Calculated properties

1. rhombohedral Sb2Te3, point defect P_{Te}, on the 6c site with 3 Sb neighbours at a mean 3.00 Å: DD-RSH-CAM d_NN(P–Sb) at q = -1 2.62 Å, displacement of P from the lattice site in charge state -1 0.23 Å